Calculated properties

harmonic transition-state theory on rev-vdW-DF2 predicts that the reaction Ir(C2H4)2(Cp)* + O* → Ir(C2H4)2* + cyclo[CH(O)CHCHCHCH]* on Ir(100) (remark: this method missed its lab check on barriers; a bond is so stretched that an adsorbate may be little more than its pieces; the path may rise further; only an estimate, as no saddle converged) has a log10 of the backward rate constant in s⁻¹ (300 °C, per site at unit coverages) of -18.4.
harmonic transition-state theory on r2SCAN+rVV10//rev-vdW-DF2 gives the step CH$_3$OH* + Cl* → CH$_3$O* + HCl* on Mo(110) with a preadsorbed Cl coverage of 5.3 nm⁻² (1.12 nm² cell) (remark: the same calculation in rev-vdW-DF2 missed its lab check on clean surfaces' barriers; an adsorbed state may be short-lived; the layer rearranges into a higher form than its reference, and a lower one may exist) a log10 of the backward rate constant in s⁻¹ (300 °C, per site at unit coverages) of 11.1.
harmonic transition-state theory on RPBE//rev-vdW-DF2 predicts that splitting of Al(CH$_3$)$_3$Cl* into co-products Al(CH$_3$)$_2$Cl* and CH$_3$* on the (0001) face of ruthenium has a log10 of the backward rate constant in s⁻¹ (300 °C, per site at unit coverages) of 12.1.
harmonic transition-state theory on r2SCAN+rVV10//rev-vdW-DF2 gives the reaction SiH2Cl2* → SiH2Cl* + Cl* on Co/Si-terminated CoSi(100) precovered with 1.9 (EtCp) per nm² (1.56 nm² cell) (remark: the same calculation in rev-vdW-DF2 missed its lab check on clean surfaces' barriers; the barrier may be too high, as the path starts above the reactants' lowest state; the slab's lower magnetic state isn't used) a log10 of the backward rate constant in s⁻¹ (300 °C, per site at unit coverages) of 4.5 and a log10 of the reaction probability per collision from the gas (300 °C, if the layer doesn't block it) of 0.0.
harmonic transition-state theory on rev-vdW-DF2 predicts that the reaction HCl* + O* → OH* + Cl* on Rh(100) (remark: this method missed its lab check on barriers; no saddle, as the path falls straight to the products; a reactant or product has no intact minimum) has a log10 of the backward rate constant in s⁻¹ (300 °C, per site at unit coverages) of -0.9.
harmonic transition-state theory on RPBE//rev-vdW-DF2 gives bond cleavage in SiH$_3$CH$_3$* yielding SiH$_2$CH$_3$* and H* on the Ni/Si-terminated (111) facet of NiSi decorated with Si adatoms at 2.6 nm⁻² (1.16 nm² cell) a log10 of the backward rate constant in s⁻¹ (300 °C, per site at unit coverages) of 1.3 and a log10 of the reaction probability per collision from the gas (300 °C) of -9.8.
harmonic transition-state theory on rev-vdW-DF2 gives the decomposition of chemisorbed or physisorbed Si$_3$H$_8$ to surface-bound SiH$_3$SiH$_2$SiH$_2$ and H on Si/Ti-terminated Ti$_5$Si$_3$(0001) (remark: this method missed its lab check on barriers; the program warned about an electronic state; an adsorbate has partly split; it probably has a faster way to split) a log10 of the backward rate constant in s⁻¹ (300 °C, per site at unit coverages) of -5.5.
harmonic transition-state theory on optB88-vdW//rev-vdW-DF2 gives the reaction Cu(hfac)(cod)* → Cu(cod)* + hfac* on Al/Cu-terminated θ-CuAl2(101) (cod: 1,5-cyclooctadiene, hfac: hexafluoroacetylacetonate) (remark: the same calculation in rev-vdW-DF2 missed its lab check on barriers; the surface itself rearranges; it probably has a faster way to split) a log10 of the backward rate constant in s⁻¹ (300 °C, per site at unit coverages) of 6.7.
harmonic transition-state theory on rev-vdW-DF2 predicts that the decomposition of chemisorbed or physisorbed Al(C$_2$H$_5$)$_3$F to surface-bound Al(C$_2$H$_5$)$_3$ and F on Al/Ru-terminated RuAl(110) (remark: this method missed its lab check on barriers) has a log10 of the backward rate constant in s⁻¹ (300 °C, per site at unit coverages) of 11.6.
harmonic transition-state theory on rev-vdW-DF2 gives the reaction SiCl4* → SiCl3* + Cl* on Si-terminated IrSi(011) (axes b < a < c) precovered with 10.2 P per nm² (1.57 nm² cell) (remark: this method missed its lab check on clean surfaces' barriers; the surface itself rearranges; the layer rearranges into a higher form than its reference, and a lower one may exist; an adsorbed state may be short-lived; DFT didn't follow the whole path) a log10 of the backward rate constant in s⁻¹ (300 °C, per site at unit coverages) of 8.0.
harmonic transition-state theory on RPBE//rev-vdW-DF2 gives the reaction SiH3CH3* → CH3* + SiH3* on Si-terminated tetragonal WSi2(112) precovered with 4.8 CH3 per nm² (1.24 nm² cell) (remark: the surface itself rearranges; the layer rearranges into a higher form than its reference, and a lower one may exist; DFT didn't follow the whole path; further bonds break past the saddle) a log10 of the backward rate constant in s⁻¹ (300 °C, per site at unit coverages) of 4.1 and a log10 of the reaction probability per collision from the gas (300 °C, if the layer doesn't block it) of -30.2.
harmonic transition-state theory on rev-vdW-DF2 gives the reaction Sc(MeCp)3* → Sc(cyclo[C(CH2)CHCHCHCH])(MeCp)2* + H* on Sc/Si-terminated ScSi(010) (axes c < a < b) (remark: this method missed its lab check on barriers; an adsorbate's ring lies on the surface, and has nearly left its metal) a log10 of the backward rate constant in s⁻¹ (300 °C, per site at unit coverages) of -3.9.